formula & symmetry & case & functional & remark & result \\
\hline
Ta4V5 & I4/mmm & - & PET-OMAD-S (machine-learned potential) & - & volume 15.1 Å³/atom \\
BiAlB2O6 & C2 & +1.12% shear strain between [100] and [010] & DFT (LDA) & - & mean electron effective mass 0.84 m_e \\
BaLaTi2N5 (barium lanthanum titanium nitride) & #123 & - & DFT-PBEsol & - & density of states within about 0.2 eV of the Fermi level 0.606 states/eV per atom; shear modulus (Hill average) 68.27 GPa; Young's modulus (Hill average) 179.2 GPa; elastic constant C11 274.6 GPa; elastic constant C12 136.5 GPa; elastic constant C13 97.94 GPa \\
Ca1 I6 K1 Na1 Sr1 & #146 & - & DFT-PBEsol & - & volume 42.3 Å³/atom \\
germanium tetrabromide & #15 & pressure: 8 GPa & G0W0+BSE & - & binding energy of the lowest direct exciton 0.705 eV; energy of the lowest bright exciton 4.459 eV; refractive index at 589 nm with excitons 2.109 \\
C6 Si3 Ti2 V1 & #156 & under uniaxial strain of +2% in the [11-20] direction, other dimensions fixed & MACE-MPA-0 (machine-learned potential) & - & energy relative to the unstrained cell 4.193 meV/atom; uniaxial stress, positive in tension 5.683 GPa \\
LuSc3In2F14 (lutetium scandium indium fluoride) & #44 & - & DFT-r2SCAN & - & volume 14.9 Å³/atom \\
beta-cristobalite SiO2 & I-42d & +1.2% biaxial strain in the (100) plane & DFT-PBEsol & doubtful: two programs disagree under PBEsol & hole mass (harmonic mean over directions) 3.319 m_e \\
KGe6 (potassium germanide) & #63 & - & DFT-PBEsol & - & formation energy -0.06 eV/atom \\
Cs2Te3 (cesium telluride) & #36 & uniaxially strained by -1% along [100] & HSE06@PBE & - & calculated smallest direct gap 1.179 eV \\
MoNiCu5 intermetallic & #8 & - & PET-OMat-S (machine-learned potential) & - & formation energy 0.15 eV/atom \\
C20H8Se2 & #14 & - & SevenNet-0+D3(BJ) (machine-learned potential) & doubtful: it relaxed to a cell whose proportions differ from the given one's by over 8% & volume 10.6 Å³/atom \\